DFT (PBEsol) run on W (space group Pm-3n), A15-type structure, tensile axis [100], uniaxial stress state (remark: past the first instability in r2SCAN) finished: true stress at 30% tensile strain = 49.4 GPa, true stress at 32.5% tensile strain = 49.4 GPa, true stress at 35% tensile strain = 49.1 GPa, true stress at 37.5% tensile strain = 48.6 GPa, true stress at 40% tensile strain = 47.9 GPa
RPBE run on NTi (space group Fm-3m), ordered substitutional alloy with W occupying 1/8 of the Ti sites, neutral Ti7WN8 cell of symmetry Fm-3m, in tension along [100], other stresses relaxed finished: true stress at 15% tensile strain = 27.8 GPa, true stress at 17.5% tensile strain = 26.7 GPa
RPBE run on ZnTe (space group F-43m), in tension along [100], other stresses relaxed finished: true stress at 1% tensile strain = 0.37 GPa, true stress at 2.5% tensile strain = 0.98 GPa, true stress at 5% tensile strain = 2.03 GPa, true stress at 7.5% tensile strain = 3.10 GPa, true stress at 10% tensile strain = 4.20 GPa, true stress at 12.5% tensile strain = 5.29 GPa